| compound | space group | case | functional | result |
|---|---|---|---|---|
| In2 Se4 Zn1 | P-42m | +1% (001) biaxial strain | r2SCAN meta-GGA | energy relative to the unstrained cell 0.872 meV/atom; mean in-plane stress, positive in tension 0.505 GPa |
| Bi2 O7 Te2 | C2/m | +2% [100] uniaxial strain | r2SCAN meta-GGA | energy relative to the unstrained cell 2.095 meV/atom; uniaxial stress, positive in tension 2.037 GPa |